Simulation summary

compound & theory & remark & result \\
\hline
NbRh$_3$ contact to Ga$_2$AsSb(001) & r2SCAN with HSE06 band edges & this method failed its lab check & electron barrier 0.17 eV; hole barrier 0.24 eV \\
Cr(110) on MoO3(100) (molybdite structure) & r2SCAN+rVV10 with HSE06 band edges & - & electron barrier 0.36 eV \\